First-principles data

At the r2SCAN+rVV10 level, ZrO$_2$ in the antipolar Pbca structure with a cation-site Ce doping level of 6.25% (epitaxial constraint: polar phase (111), biaxial strain +2%, orientation of lowest energy for this phase, 1 SQS, Zr$_{30}$Ce$_2$O$_{64}$) shows an effective coordination number of Ce of 6.8, a mean bond length of Ce of 2.286 Å, an effective coordination number of Zr of 6.8, a mean bond length of Zr of 2.166 Å, an effective coordination number of O of 3.4 and a mean bond length of O of 2.170 Å.
At the r2SCAN+rVV10 level, Ce-doped polar orthorhombic HfO$_2$ (Pca2₁) with Ce on 6.25% of cation sites ((001) epitaxial film, +2% biaxial strain, alloy modeled by one Hf$_{30}$Ce$_2$O$_{64}$ SQS) shows an effective coordination number of Ce of 6.7, a mean bond length of Ce of 2.279 Å, an effective coordination number of Hf of 6.6, a mean bond length of Hf of 2.145 Å, an effective coordination number of O of 3.3 and a mean bond length of O of 2.151 Å.